Crystal	Symmetry	Theory	Result
KTl<sub>3</sub>(SeO<sub>3</sub>)<sub>2</sub>	P-3m1	r²SCAN	electron effective mass in the ab plane 1.1 mₑ; electron effective mass along the c axis 1.2 mₑ
RbGa(HPO3)2	P63mc	r²SCAN	electron effective mass in the ab plane 0.50 mₑ; electron effective mass along the c axis 0.91 mₑ
YAgF<sub>4</sub>	I4<sub>1</sub>md	r²SCAN	electron effective mass in the ab plane 0.65 mₑ; electron effective mass along the c axis 0.66 mₑ
Zn(HF)<sub>2</sub>(AsF<sub>6</sub>)<sub>2</sub>	P-1	r2SCAN+rVV10	effective electron mass at 18° to the [1−10] direction 0.74 mₑ; electron effective mass along a direction 20° from [100] 0.81 mₑ; m<sub>e</sub>* at 22° from the ab-plane normal 0.94 mₑ
RbCo<sub>2</sub>ScBr<sub>8</sub>	C2/m	r2SCAN+U+rVV10	effective mass of electrons along the crystallographic b axis 7.5 mₑ; electron effective mass along a direction 2° from [100] 12 mₑ
K<sub>3</sub>InF<sub>4</sub>	Pmn2<sub>1</sub>	r²SCAN	effective mass of electrons along the crystallographic b axis 0.53 mₑ; electron effective mass along the c axis 1.9 mₑ; electron effective mass along the a axis 4.6 mₑ
RhSF	P3m1	r2SCAN+rVV10	electron effective mass in the ab plane 1.7 mₑ; electron effective mass along the c axis 1.5 mₑ
TbPS	Pnma	r²SCAN	electron effective mass along the a axis 0.13 mₑ; effective mass of electrons along the crystallographic b axis 0.59 mₑ; electron effective mass along the c axis 22 mₑ
C<sub>10</sub>H<sub>10</sub>S<sub>8</sub>	P-1	r2SCAN+rVV10	effective electron mass at 18° to the [110] direction 4.9 mₑ; effective electron mass at 12° to the [1−10] direction 10 mₑ; m<sub>e</sub>* at 8° from the ab-plane normal 29 mₑ
Sr2UPuO6	P21/c	r2SCAN+U	m<sub>e</sub>* (3° from [001]) 2.4 mₑ; electron effective mass m* along a direction tilted 3° from the reciprocal axis a* 3.1 mₑ; effective mass of electrons along the crystallographic b axis 4.1 mₑ
CsHgAsO<sub>4</sub>	P2<sub>1</sub>/m	r²SCAN	electron effective mass along a direction 7° from [100] 0.42 mₑ; effective mass of electrons along the crystallographic b axis 0.49 mₑ; m<sub>e</sub>* at 7° from the ab-plane normal 0.81 mₑ
Ca<sub>4</sub>HfN<sub>4</sub>	P-1	r²SCAN	effective electron mass at 9° to the [1−10] direction 0.38 mₑ; effective electron mass at 14° to the [111] direction 0.43 mₑ; effective electron mass at 11° to the [11−1] direction 0.58 mₑ